DFT results

- TiTa<sub>2</sub>NbC<sub>4</sub>(110) (space group P4/mmm, #123), 4.4 Å film: r²SCAN+SOC density of states within about 0.2 eV of the Fermi level 0.381 states/eV per atom
- TmFe4Si2 (space group P42/mnm), (100) surface, 3.5 Å film: GGA-PBEsol density of states within about 0.2 eV of the Fermi level 1.903 states/eV per atom, spin polarisation near the Fermi level -66.66 %, largest spin moment on one atom 2.353 μB